We ran r2SCAN ΔSCF on r2SCAN+rVV10 geometries on a surface Mo atom (bonded to O and 10 Mo, and to O of the adsorbate; 1.1 Å below the adsorbate-free surface's top heavy atom) beside intact adsorbed BuOH on Mo(110), with half a layer of O in threefold hollows (2×1) (coverage 0.89 per nm²) (remark: its lab check passed, but had no case like this) and found that its Mo 3d5/2 XPS peak position on a Fermi-referenced binding-energy scale calibrated with one measured line is 228.20 eV, its Mo 3d5/2 relative binding energy (substrate line set to zero) is 0.30 eV, its initial-state term of ΔE_B(Mo 3d5/2) relative to the substrate line is 0.44 eV and its final-state contribution to the Mo 3d5/2 core-level shift relative to the substrate peak is -0.14 eV.